Computed values

YAl$_{2}$N$_{3}$ [No. 11], (100) slab, 11.1 Å thin film by HSE06@PBE => valence band maximum below the vacuum level 3.57 eV
MgGeO$_{3}$ [No. 12], (100) slab, 12.4 Å thin film by DFT (r2SCAN) => valence band maximum below the vacuum level 8.30 eV
SrRuO3 [I4/mcm], N substituting for O (6-fold site), 4.17% N by DFT (r2SCAN) => electronic density of states near the Fermi level (within about 0.4 eV) 0.270 states/eV per atom, spin polarisation near the Fermi level -78.08 %, total magnetic moment per cell 13.01 μB, max. atomic spin moment m$_{s}$ 1.531 μB
CuAg4Al [Pm] by DFT (PBE) => E$_{f}$ 0.00 eV/atom